Calculated properties

We ran LAK on r2SCAN geometries on MgZnO<sub>2</sub> (Pmc21) with 12.5% of the Mg sites occupied by W (2.6×10²¹ cm⁻³) (ordered alloy, periodically repeated neutral dopants, lattice constants fixed at the undoped r2SCAN values, no SOC) (remark: not checked against measurements; the host is distorted throughout the cell) and found that its mean energy of the minority-spin W d level in the conduction band (above the valence band edge) is 5.34 eV, its bottom of the minority-spin W d level in the conduction band (above the valence band edge) is 4.05 eV, its top of the minority-spin W d level in the conduction band (above the valence band edge) is 7.73 eV, its filling of the minority-spin W d level in the conduction band is 0.0 % and its share on W of the minority-spin W d level in the conduction band is 53 %.